{"compound": "aqueous cleavage of the Si-H bond of Si-H at a corner of a ten-atom cage cut from silicon and capped with H, as on a (111) face (a cluster model of silicon) by HF2⁻ with NH4⁺", "system": "3 additional explicit water molecules, 1 M preassociated etchant, direct pathway without adduct formation", "method": "r²SCAN-D4/SMD//B3LYP-D4", "remark": "this method missed its lab check", "relative Gibbs energy of the pre-reactive complex (25 °C, separated reactants as zero) [kJ mol⁻¹]": 30.4, "Gibbs energy of the activated complex minus that of the isolated reactants at 25 °C (Si–F formation and Si–H rupture with transfer of hydrogen) [kJ mol⁻¹]": 108.0, "free energy of the product complex with respect to the isolated reactants at 25 °C [kJ mol⁻¹]": -6.1}
{"compound": "Si-C bond rupture in the Si(OH)3-CH2F model cluster by HF2⁻(aq), representing a pristine or plasma-processed low-k film", "system": "1 M etchant, 3 more waters treated explicitly, associative channel", "method": "LC-ωPBE-D3(BJ)/SMD//B3LYP-D4", "remark": "this method missed its lab check", "relative Gibbs energy of the pre-reactive complex (25 °C, separated reactants as zero) [kJ mol⁻¹]": 12.8, "activation free energy ΔG‡ from the isolated reactants to TS1 at 25 °C (H transfer with formation of the Si-F bond) [kJ mol⁻¹]": 43.2, "G(adduct intermediate) − G(separated reactants) at 25 °C [kJ mol⁻¹]": 34.0, "ΔG_TS2 relative to the free reactants (Si-C breaking with H transfer, T = 25 °C) [kJ mol⁻¹]": 142.8, "free energy of the product complex with respect to the isolated reactants at 25 °C [kJ mol⁻¹]": -101.5}